DFT results

crystal, symmetry, system, theory, remark, result
"cleavage of hydrogen from surface-bound AlH2I, with AlHI and H both staying adsorbed, on Al3Ta(110) terminated by aluminum", -, -, r2SCAN+rVV10//rev-vdW-DF2, the same calculation in rev-vdW-DF2 missed its lab check; the top lies below the separated reactants or products, forward activation barrier from the adsorbed reactant 0.62 eV; apparent activation energy relative to the gas-phase reactant -1.91 eV
"SiH2Cl2/TiN(111) (Ti-terminated, clean)", -, "intact molecule, surface coverage 1.08 nm^-2", r2SCAN+rVV10, "this method missed its lab check; the slab's magnetism is unchecked; the slab's magnetism is probably much exaggerated; at best metastable, as a reacted form is lower in r2SCAN+rVV10", binding energy to the surface (negative if bound) -3.17 eV
acid dissociation [Ru(C2H6O7P2)(H2O)4]⁺ ⇌ [Ru(C2H5O7P2)(H2O)4] + H⁺ in water, -, "ligand, in any protonation state: 1-hydroxyethane-1,1-diphosphonate", PBE0-D3(BJ)/SMD//B3LYP-D4 with no outer waters and a literature proton hydration energy, the same calculation in ωB97M-V/SMD missed its lab check; the method's mean absolute error on like measurements is 4.1 log units, pKa value at 25 °C 1.2
the reaction Al(CH2CHCH2)* → Al* + CH2CHCH2* on Al/Ir-terminated IrAl(110), -, -, harmonic transition-state theory on optB88-vdW//rev-vdW-DF2, the same calculation in rev-vdW-DF2 missed its lab check on barriers, log10 of the rate constant of the forward reaction in s⁻¹ at 200 °C 5.5; log10 of the rate constant of the forward reaction in s⁻¹ at 300 °C 6.7; log10 of the rate constant of the forward reaction in s⁻¹ at 400 °C 7.7; log10 of the backward rate constant in site⁻¹ s⁻¹ at 300 °C and unit coverages 5.5
amorphous InGaZnO4 (cooled at 270 K/ps), -, "Zn atom (bonded to 4 O; 3.69 Å from the defect) at an O vacancy holding one H (charge +1; as H on metal; the missing O was bonded to 2 In, 1 Ga and 1 Zn; nearest metals Ga at 1.8 Å, Zn at 2.2 Å, In at 2.6 Å, In at 2.8 Å and Ga at 3.3 Å)", r2SCAN meta-GGA, such values missed their lab check; a learned potential made the glass, ⁶⁷Zn C_Q 25.0 MHz; EFG tensor asymmetry 0.68
monoclinic HfO2, P21/c, "Cu on Hf's site, net spin 2 μB at charge +1 and 1 μB at charge 0", HISS, the same atoms are lower as another defect; the spin is unsure; such values missed their lab check, "reorganization energy in charge state +1, from the optimized geometry of charge state 0 1.18 eV; dimensionless Huang–Rhys coupling constant S for the defect relaxing in charge state +1 from its charge 0 geometry 39; effective phonon energy ħΩ in charge state +1, along the +1/0 configuration coordinate 25 meV; reorganization energy in charge state 0, from the optimized geometry of charge state +1 1.17 eV; dimensionless Huang–Rhys coupling constant S for the defect relaxing in charge state 0 from its charge +1 geometry 35; effective phonon energy ħΩ in charge state 0, along the +1/0 configuration coordinate 28 meV"
WS + O channel of gas-phase WOS dissociation, -, -, r2SCAN-D4//ωB97X-D3(BJ), not checked against measurements; a ground state's spin is unsure, bond dissociation energy (BDE) at 0 K 7.60 eV
lone Mo atom adsorbed on Ir(111) with both in-plane lattice constants expanded by 1.5%, -, -, r2SCAN+rVV10, this method missed its lab check on metal adatoms; the program warned about an electronic state, "E_ad, free-atom reference (negative for exothermic adsorption) -5.090 eV"
F⁻ + TiF(NH2)⁺ ion-pair channel of gas-phase TiF2(NH2) under electron impact, -, -, CCSD(T)//ωB97X-D3(BJ), not checked against measurements, thermodynamic threshold energy at 0 K 10.33 eV
gas-phase reaction of Al(CH3)3 with HN(CH3)2 to form Al(N(CH3)2)(CH3)2 by proton transfer and CH4 elimination, -, -, transition-state theory with Eckart tunneling on r2SCAN-D4//ωB97X-D3(BJ), the same calculation in ωB97M-V missed its lab check on rates, log₁₀[k_∞(100 °C)/(cm³ molec⁻¹ s⁻¹)] -13.8; log₁₀[k_∞(200 °C)/(cm³ molec⁻¹ s⁻¹)] -13.9; log₁₀[k_∞(300 °C)/(cm³ molec⁻¹ s⁻¹)] -14.0; log₁₀[k_∞(400 °C)/(cm³ molec⁻¹ s⁻¹)] -14.0
"Kr–I pair (neutral atoms, isolated)", -, "head-on approach along the lowest potential curve found, at the stated c.m. energy", scalar-relativistic Hartree-Fock, not checked against measurements, distance of closest approach r_0 at E = 1000 eV 0.695 Å; distance of closest approach r_0 at E = 3000 eV 0.4861 Å
the aqueous reaction HCl + SiF(OH)2(OSiH3) → SiH3(OH) + SiFCl(OH)2, -, "undissociated molecules at 1 mol/L in pure water, no explicit solvent", ωB97M-V/C-PCM//B3LYP-D4, checked against only a few measurements, ΔG_rxn at 25 °C 27.0 kJ/mol
MoO2I + SiCl3I abstraction channel of the gas-phase MoO2I2 + SiCl3 reaction, -, -, ωB97M-V//ωB97X-D3(BJ), this method missed its lab check on transition metals' reaction enthalpies, "H(products) − H(reactants) at 298 K -43.8 kJ/mol; ΔG_rxn (100 °C, 1 bar) -47.4 kJ/mol; ΔG_rxn (200 °C, 1 bar) -48.3 kJ/mol; ΔG_rxn (300 °C, 1 bar) -49.2 kJ/mol; ΔG_rxn (400 °C, 1 bar) -50.1 kJ/mol"
cubic In2O3, -, "Ti(In)-O(i), lowest-energy structure taken separately for each charge", DD-r2SCAN, the supercell may bias an open shell's anisotropy; not checked against measurements, "lowest diagonal component of the elastic dipole tensor in its principal axes, for charge state +2 and a Fermi level at the valence band edge (positive if it swells the crystal) 1.1 eV; middle eigenvalue of the elastic dipole tensor, charge state +2, E_F at the valence band maximum (positive for lattice expansion) 2.7 eV; largest eigenvalue of the defect force-dipole tensor at charge +2, with the Fermi level at the valence band edge (positive when the defect expands the lattice) 7.2 eV"
pristine NiSi(010) in the Pnma setting with b as the smallest lattice parameter, -, "Al atom (bonded to 3 Cl, and to Si of the surface) of intact adsorbed AlCl3, surface coverage 0.89 nm⁻²", PBEsol ΔSCF on r2SCAN+rVV10 geometries, "not checked against measurements; the thin slab distorts; the surface is metastable, as it has a lower form", "Al 2p3/2 CLS relative to Al coordinated to 3 Cl in an isolated AlCl3 molecule, with the pre-adsorption surface work function added -3.68 eV"
polar orthorhombic (Pca21) HfO2 with Ca on 3.12% of the cation sites and compensating vacancies on 1.56% of the O sites, -, "(111) film at -2% biaxial strain, one quasi-random Hf31CaO63 cell, uniform polarization reversal through the tetragonal structure", r2SCAN+rVV10, "this method missed its lab check; the tetragonal structure is no minimum here, so the path may pass by others; real films switch at far lower fields", "intrinsic E_c from the steepest slope of the path (forward) 13.4 MV/cm; homogeneous-switching coercive field from the path's steepest slope, backward 10.4 MV/cm"
amorphous In-Ga oxide (In:Ga = 1:5), -, "In atom (bonded to 6 O; 2.48 Å from the defect) at interstitial H (charge +1; as a hydroxyl; nearest metals Ga at 2.4 Å, Ga at 2.5 Å, In at 2.5 Å, Ga at 2.8 Å and Ga at 2.9 Å)", LAK on r2SCAN geometries, "such values missed their lab check, which had only other elements; a learned potential made the glass", ¹¹⁵In C_Q -158 MHz
gaseous ZrCl3I, -, name: trichloroiodozirconium, ωB97X-D3(BJ), -, net Hirshfeld charge on the Zr atom 0.56 e; charge on each chlorine atom by Hirshfeld partitioning -0.16 e; net Hirshfeld charge on the I atom -0.09 e
non-crystalline In–Ga–Zn oxide with [In]:[Ga]:[Zn] = 3:1:2, -, "O atom (bonded to 1 In and 3 Zn; 3.95 Å from the defect) at an O vacancy (charge 0; the missing O was bonded to 1 In, 1 Ga and 2 Zn; nearest metals Ga at 1.8 Å, Zn at 1.9 Å, Zn at 2.4 Å, In at 2.5 Å and In at 3.4 Å)", LAK on r2SCAN geometries, such values missed their lab check; a learned potential made the glass, ¹⁷O C_Q 2.22 MHz
gas-phase reaction IrH(CO)4 → Ir(CO)4 + H, -, -, rev-vdW-DF2//PBE0-D3(BJ), not checked against measurements, 298 K enthalpy of reaction 296.0 kJ/mol
ScAl, "Pm-3m, No. 221", "Cl bound to the Sc vacancy, Cl surrounded by 1 Al and 4 Sc, one Al atom transferred from the Al to the Sc sublattice", r2SCAN meta-GGA, not checked against measurements, vacancy trapping energy of interstitial chlorine neglecting zero-point energy (positive when trapping is favorable) 1.10 eV; interstitial Cl–vacancy binding energy including zero-point energy (positive = attractive) 1.11 eV
the gas-phase dissociative ionization e⁻ + CH2=NH → CH2 + NH⁺ + 2 e⁻, -, parent molecule: methanimine, r2SCAN-D4//ωB97X-D3(BJ), a ground state's spin is unsure, thermodynamic threshold energy at 0 K 19.94 eV
the reaction AlI2* + CuCl* → AlClI2* + Cu* on Al-terminated θ-CuAl2(001), -, -, harmonic transition-state theory on optB88-vdW//rev-vdW-DF2, the same calculation in rev-vdW-DF2 missed its lab check on barriers, "log10(k_f/s⁻¹) at 200 °C, per site at unit coverages 9.7; log10(k_f/s⁻¹) at 300 °C, per site at unit coverages 10.3; log10(k_f/s⁻¹) at 400 °C, per site at unit coverages 10.6"
the gas-phase ion-pair formation e⁻ + Si(OH)(OEt) → Si(OH)⁺ + OEt⁻ + e⁻, -, -, PBE0-D3(BJ)//ωB97X-D3(BJ), not checked against measurements, thermodynamic threshold energy at 0 K 9.85 eV
orthorhombic Hf0.5Zr0.5O2(100) on amorphous SiO2, -, Zr atom (bonded to 6 O at 1.99 to 2.20 Å; 2.4 Å from the defect's centre; 3.8 Å into the orthorhombic Hf0.5Zr0.5O2 from the interface) at an O vacancy (charge +2; 3.0 Å into the orthorhombic Hf0.5Zr0.5O2 from the interface) in a stack, r2SCAN ΔSCF on HSE06 geometries, atoms' shifts narrowly missed their lab check; one small model of the interface; the alloy is an ordered stand-in, "ΔBE (Zr 3d, same atom, with defect minus without) 0.42 eV"
"Mo(110), with half a layer of O in threefold hollows (2×1)", -, "Cl atom (bonded to Al, and to Mo of the surface; one of 2 alike) of intact adsorbed AlCl3, coverage 0.89 per nm²", RPBE ΔSCF on r2SCAN+rVV10 geometries, "its lab check passed, but had no case like this; at best metastable, as a reacted form is lower", Cl 2p3/2 core-level binding energy relative to E_F (calibrated against one experimental peak) 199.20 eV
"N–Ti pair (neutral atoms, isolated)", -, "lowest-lying state found, measured from the free-atom dissociation limit", scalar-relativistic PBE0, not checked against measurements, interaction energy ΔE_int at 0.8 Å 61.31 eV; interaction energy ΔE_int at 0.9 Å 31.76 eV; interaction energy ΔE_int at 1 Å 15.42 eV; interaction energy ΔE_int at 1.1 Å 6.086 eV; interaction energy ΔE_int at 1.2 Å 0.608 eV; interaction energy ΔE_int at 1.3 Å -2.553 eV
amorphous Si3N4 with 4.3 NH2 and 4.3 NH per nm², -, "Mo(CO)6 adsorbed on a full inhibitor layer of hexafluoroacetylacetone (enol) (bound by Hhfac + NH2* → C5HO2F6* + NH3; 1.7 per nm²), less one molecule per cell,, 1.16 nm² cell", transition-state theory on HSE06-D3(BJ)//r2SCAN+rVV10, not checked against measurements; one patch of a glass that a learned potential made; the slab has a lower form; with estimated vibrations, activation energy for molecular desorption from the Arrhenius equation at 250 °C 0.62 eV; decadic logarithm of the molecular desorption rate constant in s⁻¹ at 150 °C 9.0; decadic logarithm of the molecular desorption rate constant in s⁻¹ at 250 °C 10.4; decadic logarithm of the molecular desorption rate constant in s⁻¹ at 350 °C 11.4
the gas-phase reaction AlMe2(OEt) → AlMe2(OH) + C2H4, -, -, transition-state theory on PBE0-D3(BJ), not checked against measurements, log10(k∞/s⁻¹) at 200 °C -16.1; log10(k∞/s⁻¹) at 300 °C -10.9; log10(k∞/s⁻¹) at 400 °C -7.2
CO2(a) → CO(a) + O(a) on NiAl(110)-Al/Ni, -, -, rev-vdW-DF2, not checked against measurements, reaction energy with each species adsorbed separately -0.61 eV
the gas-phase dissociative ionization e⁻ + GeF2(OH) → GeF(OH)⁺ + F + 2 e⁻, -, -, ωB97M-V//ωB97X-D3(BJ), not checked against measurements, thermodynamic threshold energy at 0 K 13.46 eV
"Ge(100)-(2×1), with one Cl on each dimer atom", -, "etch step (*Ge)2GeCl2 + HCl(g) → (*Ge)GeCl3 + *GeH (HCl breaking the Ge-Ge back bond; once the site has reacted with 1 HCl), 1.28 nm² cell", transition-state theory on RPBE//r2SCAN+rVV10, r2SCAN+rVV10 missed its lab check on barriers; includes the strain of a crowded layer, "log10(rate/s⁻¹) per free site, from the gas at 1 Torr and 25 °C -27.2; log10(rate/s⁻¹) per free site, from the gas at 1 Torr and 250 °C -14.3; log10(rate/s⁻¹) per free site, from the gas at 1 Torr and 600 °C -7.4"